Calculated properties

IrNi2Ge4 [R-3m]; DFT (PBEsol); energy of formation -0.3 eV/atom
ZnSc3Ru2 [P4/mmm]; r2SCAN meta-GGA; resistivity from phonons at 300 K (in the basal plane) 10.97 μΩ cm; resistivity from phonons at 300 K (along c) 11.93 μΩ cm; electron-phonon coupling constant λ 0.342; electrons' mean free path at 300 K 9.556 nm
Zr3TiS8 [P1]; HSE06 hybrid DFT; computed band gap 1.3 eV
V2FeW [P4/mmm]; DFT (PBEsol); volume 13 Å³/atom
CrFeCoPb [F-43m]; r2SCAN meta-GGA; energy of formation 0.6 eV/atom
NiPtF6 [R-3]; SevenNet-0 (machine-learned potential); lowest optical phonon at the zone centre (negative if imaginary) 127.9 cm⁻¹
InAl5AsSb5 [P3m1], at 6 GPa; HSE06 hybrid DFT; change in volume -8.403 %
Pb3SSe2 [C2/c]; r²SCAN+rVV10 (remark: doubtful); hole mass (harmonic mean over directions) 0.130 m_e
CaCu2Zn3 [P6/mmm]; r²SCAN+SOC; energy of formation -0.2 eV/atom
InAlSTe [Pm]; HLE17; computed band gap 1.0 eV
Ti2Ge [I4/mcm]; PET-MAD-S 1.6 (machine-learned potential) (remark: without LO-TO splitting); top optical phonon 328 cm-1
Y2AuCuGe2 [P3m1]; r2SCAN meta-GGA; volume 20 Å³/atom
HfTi2GeO8 [Cmmm]; r2SCAN meta-GGA; computed smallest direct gap 2.280 eV
Ba2MgB2O6 [R-3m]; HSE06 hybrid DFT; computed band gap 6.6 eV
ZnCd3O8 [R-3]; WC; computed band gap 1.5 eV
ScTiCo4Al2 [P4/mmm]; MACE-MPA-0 (machine-learned potential); lowest optical phonon at the zone centre (negative if imaginary) 179.8 cm⁻¹